Calculations on an oxygen divacancy (VO–VO) in ZrSiO₄ [I4₁/amd] (minimum-energy configuration at every charge state) with DFT-r2SCAN (remark: the supercell may bias an open shell's anisotropy; not checked against measurements) yield a min eig(Pij), elastic dipole tensor, q = +1, EF − E_VBM = 0 (positive for expansion) of -9.3 eV, a median eigenvalue of Pij for q = +1 and EF = Ev (positive = lattice expansion) of -4.6 eV and an elastic dipole tensor, max. principal value (q = +1, EF at VBM, > 0 for expansion) of 0.2 eV.